{"formula": "non-polar orthorhombic (Pbcn) Hf0.5Zr0.5O2 with Ba on 6.25% of the cation sites and Ta on 12.5% of the cation sites", "case": "stress-free, one quasi-random Hf13Zr13Ta4Ba2O64 cell", "xc": "HSE06 on r2SCAN+rVV10 geometries", "remark": "not checked against measurements", "total energy relative to the ferroelectric orthorhombic phase (Pca21) [meV per formula unit]": -48.0}
{"formula": "thermal ALD of CuAl2 on Al/Cu-terminated θ-CuAl2(101) from Cu(dmap)2, then AlI3, then H2", "case": "doses: 10 Pa for 2 s then 100 Pa for 10 s then 100 Pa for 10 s, with 5 s purges, dmap: 1-dimethylamino-2-propoxide", "xc": "a mean-field microkinetic model on RPBE//rev-vdW-DF2 (worse than guessing on published processes)", "remark": "this model missed its lab check; the precursor already loosens a ligand as it lands; the model has no sink for the precursor's carbon, so any that stays limits growth; saturation is unsure, as dense layers rebuild the surface; no growth of CuAl2, with solid C favoured; that may be false, as this functional puts deposition too far uphill", "net number of Al atoms deposited per unit area per cycle at 100 °C [atoms/nm²]": 0.00, "net number of Cu atoms deposited per unit area per cycle at 100 °C [atoms/nm²]": 0.00}
{"formula": "amorphous In-Ga-Zn oxide (In:Ga:Zn = 2:3:1)", "case": "O atom (bonded to 1 In and 2 Ga at 1.84 to 2.15 Å) (the lower in coupling of 2 such), defect-free, quenched sample 7", "xc": "LAK on r2SCAN geometries", "remark": "such values missed their lab check; a learned potential made the glass", "¹⁷O quadrupolar coupling constant C_Q [MHz]": 4.09}
{"formula": "an O vacancy near the interface of Al2SiO5 on GaN(0001)", "case": "3.0 Å into the amorphous Al2SiO5 from interface 1, the Ga face, (0001), of GaN against Al2SiO5, total charge +1, reaction: H in the O vacancy → the vacancy + H on a nearby anion", "xc": "r2SCAN", "remark": "one path at one site in one model; the products have a lower arrangement; only H's modes are counted; not checked against measurements", "zero-point energy contribution to the forward reaction barrier for hydrogen (¹H) [eV]": -0.066, "ΔZPE of the forward barrier for D [eV]": -0.047, "ZPE(transition state) − ZPE(final state) for hydrogen [eV]": -0.169, "change in reverse barrier height due to zero-point energy, D case [eV]": -0.120, "ZPE correction to the reaction energy (H) [eV]": 0.103, "reaction ZPE change, products minus reactants, with D [eV]": 0.073}
{"formula": "AlHI2 on Al-terminated NiAl(100)", "xc": "rev-vdW-DF2", "remark": "this method missed its lab check", "ΔE_ads (negative for stable adsorption) [eV]": -2.92, "formation energy relative to Al(s), HI(g) and H2(g) [eV]": -4.35}
{"formula": "Si", "case": "Ge_Si–Te_Si center, charge +1, spin 1/2, about C3v symmetry, nucleus: Si with 4 Si at 2.35 to 2.36 Å, 3.61 Å from the atom with the most spin, mean of 3 alike", "xc": "r2SCAN on HSE06 geometries", "remark": "probably depends on the cell's size; sensitive to the k-mesh; the isotropic part lacks core polarization", "isotropic HFCC of ²⁹Si [MHz]": -5.35, "anisotropic HF interaction constant b for ²⁹Si (defined by A∥ = a + 2b) [MHz]": 0.28}
{"formula": "amorphous InGaZnO4 with a surface OH density of 6.9 nm⁻²", "case": "band of the symmetric C-H stretch of CH3 bonded to C (3 modes per cell) at the reacting site after the step O-H* + Si(OEt)4 → O-Si(OEt)3* + EtOH, simulation cell of 1.2 nm²", "xc": "rev-vdW-DF2", "remark": "not checked against measurements; one small patch, and a learned potential made the glass; the product may have lower forms", "infrared intensity I_⊥ (per cell, field perpendicular to the surface plane) [km/mol]": 3.4}
{"formula": "Ge-Ge bond oxidation of GeH(OH)2-GeH3 (germanium cluster model) by H2O2 with F⁻ in aqueous solution", "case": "3 extra explicit H2O, preassociated etchant at 1 mol/L, multistep oxidation", "xc": "ωB97M-V/SMD//B3LYP-D4", "remark": "this method missed its lab check; the change with temperature is unreliable; ωB97M-V's barriers for Ge and SiGe are far above those from measured etch rates", "Δ‡G at 80 °C (greatest increase from the reactants or any preceding local minimum) [kJ mol⁻¹]": 138.9, "log10 of the Eyring rate constant per bond (s⁻¹) at 80 °C and 1 M preassociated etchant": -7.7}
{"formula": "uncovered (0001) face of ruthenium", "case": "band of the symmetric Ru-N stretch of NH bonded to three Ru (one mode per cell) at the reacting site after the step NH2* → NH* + H* (earlier: NH2 is adsorbed alone), simulation cell of 1.0 nm²", "xc": "rev-vdW-DF2", "remark": "such values missed their lab check in r2SCAN+rVV10; the product may have lower forms", "harmonic frequency ω [1/cm]": 566}
{"formula": "TMS-capped α-cristobalite SiO2(101) (2.4 OTMS/nm², 2.4 OH/nm²)", "case": "etch step (*O)Si(CH3)3 + HF(g) + HF(g) → (*O)SiF(CH3)2 + CH4(g) + HF(g) (HF replacing CH3, with a second HF as the proton's relay), cell area 1.63 nm²", "xc": "ωB97M-V//r2SCAN+rVV10 with a CCSD(T) cluster correction", "remark": "not checked against measurements", "ΔE_co-ads of the two molecules prior to reaction (negative means binding) [eV]": -1.28, "overall reaction energy, separated reactants to separated products [eV]": -1.73, "reaction energy before product desorption, relative to the separated reactants [eV]": -2.19}
{"formula": "germanium (100)-(2×1) surface with one SH group and one hydrogen atom per dimer and the groups lined up on one side of the row", "case": "band of the rock of CH3 bonded to N (the 2nd highest in wavenumber of 3 such; 3 modes per cell) at the reacting site after the step S-H* + Hf(NMe2)4 → S-Hf(NMe2)3* + HNMe2, simulation cell of 1.3 nm²", "xc": "rev-vdW-DF2", "remark": "not checked against measurements; the product may have lower forms", "infrared intensity I_⊥ (per cell, field perpendicular to the surface plane) [km/mol]": 7.0}
{"formula": "MgO", "sg": "Fm-3m", "case": "Al migration by the interstitial mechanism, path: the lowest for long-range travel, charge +1", "xc": "r2SCAN", "remark": "not checked against measurements", "lowest principal component of the activation elastic dipole tensor, transition state minus the orientation average of the ground state (positive if the crystal expands) [eV]": -7.2, "intermediate principal value of the saddle-point elastic dipole tensor relative to the orientation-averaged ground state (positive = expansive) [eV]": 0.8, "maximum eigenvalue of the elastic dipole difference P_saddle − ⟨P_gs⟩, with ⟨ ⟩ the average over orientations (positive = expansive) [eV]": 16.6}
{"formula": "CoAl", "sg": "Pm-3m", "case": "in hydrostatic tension", "xc": "r2SCAN", "remark": "run without spin, though a magnetic state lies lower at the highest stress", "elastic strain energy per atom at an average linear strain of 0.8% [meV atom⁻¹]": 3.6, "elastic strain energy per atom at an average linear strain of 2% [meV atom⁻¹]": 23.1, "elastic strain energy per atom at an average linear strain of 4% [meV atom⁻¹]": 87.8, "elastic strain energy per atom at an average linear strain of 6% [meV atom⁻¹]": 186.4, "elastic strain energy per atom at an average linear strain of 8% [meV atom⁻¹]": 312.5, "elastic strain energy per atom at an average linear strain of 10% [meV atom⁻¹]": 459.9}
{"formula": "AlN", "case": "Sc_Al–V_Al center, charge -2, spin 1/2, about C1 symmetry, nucleus: Al with 4 N at 1.87 to 1.90 Å, 1.87 Å from the atom with the most spin, the higher in isotropic coupling's size of 2 such", "xc": "r2SCAN on HSE06 geometries", "remark": "the isotropic part lacks core polarization", "isotropic ²⁷Al HFCC [MHz]": -29.4, "axial part b of the aluminum-27 hyperfine interaction (A∥ = A_iso + 2b) [MHz]": 1.00}
{"formula": "m-HfO2", "case": "Zr_Hf–Cu_i center, charge 0, spin 1/2, about C1 symmetry, nucleus: O with 3 Hf at 2.10 to 2.29 Å, 1 Cu at 2.19 Å and 1 Zr at 2.24 Å, 2.24 Å from the atom with the most spin", "xc": "HSE06", "remark": "this charge is never the stable one", "principal component of A(¹⁷O) with the smallest absolute value [MHz]": -30.6, "¹⁷O HFC principal value A_ii (second largest in magnitude) [MHz]": -31.0, "largest-magnitude principal value of the ¹⁷O hyperfine tensor [MHz]": -60.8, "core-polarization contribution to the ¹⁷O isotropic hyperfine coupling constant [MHz]": 7.36}
{"formula": "Al3Hf", "sg": "I4/mmm", "case": "free-standing 0.44 nm diameter [001] nanowire, D022 structure, 8 atoms per repeat, as Al6Hf2", "xc": "RPBE on rescaled r2SCAN geometries", "remark": "partly reconstructed from the ideal cut", "largest local magnetic moment on any atom [μ_B]": 0.14, "minimum local magnetic moment (negative if antiparallel to the largest) [μ_B]": 0.00, "net total of the atom-resolved magnetic moments (8-atom cell) [μ_B]": 0.38}